Simulation summary

Q: What does r2SCAN give for the (100) surface of Ta2P [Pnnm] (ending in P over Ta)?
A: The WF is 4.41 eV.

Task: estimate the r2SCAN result for the (001) surface of Ca3Ti2O7 [I4/mmm] (ending in CaO over TiO2, from the bulk band edges).
Answer: conduction band minimum below the vacuum level 2.40 eV

Task: estimate the r2SCAN+rVV10 result for a randomly substituted solid solution of CdGexSi1−xAs2 (x = 0.375) [I-42d, #122].
Answer: mean atomic volume 24.1 Å³/atom

Task: estimate the r2SCAN result for a randomly substituted solid solution of MgxZn1−xWO4 (x = 0.25) [P2/c, #13].
Answer: mixing energy -0.2 meV atom⁻¹, symmetric Margules parameter W -0.006 eV per shared site, calculated density 7.66 g/cc and excess volume over the linear Vegard interpolation between end members 0.0 %

Q: What does r2SCAN with HSE06 band edges give for vanadium-site silicon (Si_V) in RbCu2VS4 [Ama2, #40] (remark: further charges may be stable)?
A: The (0/-) defect level above the top of the valence band is 0.80 eV and the (0/-) defect level below the bottom of the conduction band is 1.35 eV.

Q: What does HSE06 give for a nitrogen–oxygen defect pair (N_i–O_N) in GaN (remark: the host may rearrange around O_N–N_i(+1))?
A: The E_b (E_F at the VBM, energy cost of separating the pair) is -2.16 eV.

Task: estimate the r2SCAN with HSE06 band edges result for Al on Mg's site in MgTi2O2(PO4)2 [P21/c] (remark: further charges may be stable).
Answer: (+/0) defect level above the top of the valence band 3.86 eV and (+/0) defect level below the bottom of the conduction band 1.21 eV

Q: What does r2SCAN give for a randomly substituted solid solution of Sr3V0.5P1.5O8 [R-3m, #166]?
A: The mean atomic volume is 13.1 Å³/atom.

Task: estimate the r2SCAN result for a neutral N vacancy in Sr2BN2Cl [Pnma] (site 4c at 0.29 0.25 0.2, N-rich).
Answer: E_form 4.07 eV

Task: estimate the HSE06 result for a (3 3 1) slab of Li2O [Fm-3m, #225] (Li-terminated, with O beneath, from the bulk band edges).
Answer: conduction band minimum below the vacuum level -1.11 eV

Q: What does r2SCAN with HSE06 band edges give for O vacancy in Rb2PbO3 [Pnma] (site 8d at 0.01 0.12 0.73) (remark: further charges may be stable)?
A: The (2+/+) defect level above the top of the valence band is 1.32 eV, the (2+/+) defect level below the bottom of the conduction band is 1.41 eV, the (+/0) defect level above the top of the valence band is 1.59 eV and the (+/0) defect level below the bottom of the conduction band is 1.15 eV.

Task: estimate the r2SCAN+rVV10 result for Zn2InF8 [P-1, #2].
Answer: first-neighbor distance r(Zn–F) 1.88 Å and first-neighbor distance r(In–F) 2.06 Å